We ran GGA-PBEsol on Ca4PoTe3 (Pm-3m) and found that its bulk elastic modulus is 39 GPa.
When Ti$_4$C$_2$SSe (No. 187) is calculated with HSE, the bulk elastic modulus is 190 GPa.